{"formula": "KNaAl2Si2", "sg": "P4mm", "case": "neutral Al vacancy, 48-atom cell, from the pure elements", "xc": "DFT-LDA", "remark": "doubtful: it includes the strain energy of another functional's geometry", "formation energy [eV]": 1.71}